Simulation summary

MgB7 (Imma) / r2SCAN+rVV10 / net magnetization: 0.00 μB/atom
hexagonal intermetallic Sr$_3$Ca$_2$Bi$_3$ (P6$_3$/mcm), compare: mixture / PBEsol / volume calculated with the PBEsol functional: 34.56 Å³ per atom / E$_{form}$ at the PBEsol level: -0.911 eV per atom / maximum atomic moment m$_{max}$ at the PBEsol level: 0.06 μB
HfZr2N4 (Cmcm), interstitial C / r2SCAN (remark: may include the filling of a band) / binding energy (BE) of one additional C atom: -2.23 eV
tetragonal intermetallic Zr$_2$CuAl$_5$ (I4/mmm) / r2SCAN / calculated VBM–CBM gap: 0.00 eV
orthorhombic Eu$_2$PdGe (europium palladium germanide) (Amm2) / r2SCAN+rVV10 / atomic volume: 25.5 Å³ per atom
Li3YN2 (Ia-3), neutral N vacancy / r2SCAN / M$_{tot}$(with vacancy) − M$_{tot}$(pristine): 1 μB
tetragonal SrMn$_2$P$_2$ (strontium manganese phosphide) (I4/mmm) / r2SCAN / largest site-resolved magnetic moment: 3.63 μB / saturation magnetisation μ_0M_s: 0.00 T / energy of the lowest non-ferromagnetic order relative to the ferromagnetic state: -465 meV per magnetic atom
monoclinic SrAlSiN$_3$ (P2$_1$) / HSE06 with spin-orbit coupling where it matters, at 300 K / electron density-of-states effective mass (HSE06): 1.16 m_e